Calculated properties

Formula	Symmetry	System	Method	Remark	Result
Mg2Mn(PO4)2(13-1) surface	P2_1/c	terminated by O over O, O and O	r²SCAN+U	-	energy of occupied surface states above the valence band maximum 0.90 eV; energy of the lowest unoccupied surface state below the CBM 0.33 eV; isotropic surface stress f (tensile positive) 0.5 N/m
Sr2TeF2	I4/mmm	interstitial Te	hybrid DFT (HSE06)	further charges may be stable	transition level (0/2−) above Ev 2.76 eV; transition level (0/2−) below Ec 0.37 eV